Calculated properties

formula & symmetry & functional & basal-plane μ$_{p}$ at 300 K [cm² V⁻¹ s⁻¹] & c-axis μ$_{p}$ at 300 K [cm² V⁻¹ s⁻¹] & mean in-plane hole mobility at 300 K (plane of strain) [cm² V⁻¹ s⁻¹] & component of the hole mobility tensor normal to the strained plane at 300 K [cm² V⁻¹ s⁻¹] & experiment \\
\hline
Mg2SeTe & R-3m & PBEsol on HSE06 bands + spin-orbit coupling & 88.22 & 7.408 & 88.22 & 7.408 & - \\
wurtzite aluminium antimonide & - & PBEsol on HSE06 bands + spin-orbit coupling & 1033 & 377.3 & 1033 & 377.3 & AlSb (cubic, F-43m): hole mobility 420 cm²/(V s) (300 K); AlSb (zincblende, F-43m): hole mobility 400 cm²/(V s) (300 K) \\